Computed values

Calculations on tetragonal (P42/nmc) HfO2 with N on 6.25% of the anion sites and compensating vacancies on 3.12% of the O sites (stress-free, Hf32O58N4 cell) with r²SCAN+rVV10 (remark: the tetragonal cell is distorted, and is tetragonal only on average) yield a density of 10.549 g/cm³ and an effective polar phonon frequency of 245 cm-1.
With r²SCAN+rVV10, we obtain for La-doped wurtzite AlN with La on 8.33% of cation sites, confined to alternate (0001) planes (stress-free, Al44La4N48 cell) a density of 3.761 g/cm³, an effective polar phonon frequency (perpendicular to c) of 587 cm-1 and an effective polar phonon frequency (along c) of 559 cm-1.
With r²SCAN+rVV10, we obtain for monoclinic HfO2, space group P21/c, doped with lanthanum (18.8% of cation sites) and containing 4.69% compensating oxygen vacancies (stress-free, one quasi-random Hf26La6O61 cell) a density of 9.227 g/cm³ and an effective polar phonon frequency of 305 cm-1.
Calculations on solid Hf(C5Me5)(BH4)2Cl (molecular crystal, space group P21/c, 4 formula units per primitive cell, hypothetical packing copied from the Zr analogue) with rev-vdW-DF2 yield a density of 1.854 g/cm³ and a lattice constant along the unique axis of 14.373 Å.
Calculations on monoclinic (P21/c) HfO2 with Al on 6.25% of the cation sites and compensating vacancies on 1.56% of the O sites (clamped to the polar phase's (001) plane at -2% biaxial strain, in its own lowest orientation, one quasi-random Hf30Al2O63 cell) with r²SCAN+rVV10 yield a density of 10.079 g/cm³ and an effective polar phonon frequency of 351 cm-1.
Calculations on polar orthorhombic (Pca21) Hf0.5Zr0.5O2 with Gd on 6.25% of the cation sites and compensating vacancies on 1.56% of the O sites ((001) film at -1% biaxial strain, one quasi-random Hf15Zr15Gd2O63 cell) with r²SCAN+rVV10 yield a density of 8.318 g/cm³ and an effective polar phonon frequency of 310 cm-1.
Calculations on yttrium and vanadium co-doped ZrO2, monoclinic P21/c polymorph, 9.38% and 9.38% of cation sites respectively (stress-free, one quasi-random Zr26Y3V3O64 cell) with r²SCAN+rVV10 yield a density of 5.606 g/cm³ and an effective polar phonon frequency of 324 cm-1.
With r²SCAN+rVV10, we obtain for polar orthorhombic (Pca21) ZrO2 with Gd on 6.25% of the cation sites and compensating vacancies on 1.56% of the O sites ((001) film at +3% biaxial strain, one quasi-random Zr30Gd2O63 cell) a density of 5.873 g/cm³ and an effective polar phonon frequency of 262 cm-1.
Calculations on wurtzite-type GaN with boron substituted on 8.33% of the cation sites ((0001) film at +1% biaxial strain, one quasi-random Ga44B4N48 cell) with r²SCAN+rVV10 yield a density of 5.986 g/cm³, an effective polar phonon frequency (perpendicular to c) of 552 cm-1 and an effective polar phonon frequency (along c) of 532 cm-1.
Calculations on monoclinic (P21/c) HfO2 with Al on 12.5% of the cation sites and compensating vacancies on 3.12% of the O sites, with the dopants filling adjacent cation planes in turn, normal to the polar phase's a axis (stress-free, Hf28Al4O62 cell) with r²SCAN+rVV10 yield a density of 9.472 g/cm³ and an effective polar phonon frequency of 342 cm-1.
Calculations on solid Zn(C7H10N2)(acac)2 (C7H10N2 has SMILES CN(C)c1ccncc1) (molecular crystal, space group Fdd2, 2 formula units per primitive cell) with rev-vdW-DF2 yield a density of 1.484 g/cm³, a shortest lattice constant of 11.204 Å, a middle lattice constant of 11.337 Å and a longest lattice constant of 27.184 Å.
Calculations on wurtzite GaN co-doped with Sr (4.17% of cation sites) and Sn (4.17% of cation sites) (stress-free, one quasi-random Ga44Sr2Sn2N48 cell) with r²SCAN+rVV10 yield a density of 6.109 g/cm³, an effective polar phonon frequency (perpendicular to c) of 535 cm-1 and an effective polar phonon frequency (along c) of 505 cm-1.